{"compound": "InAl7N8", "space_group": "Cm", "system": "interstitial Fe, an ordered alloy", "method": "DD-RSH-CAM", "distance from the Fe atom to its nearest neighbour, N (charge +3) [Å]": 1.90, "distance from the Fe atom to its nearest neighbour, N (charge +2) [Å]": 1.96, "distance from the Fe atom to its nearest neighbour, N (charge +1) [Å]": 2.07, "distance from the Fe atom to its nearest neighbour, N (charge 0) [Å]": 1.88}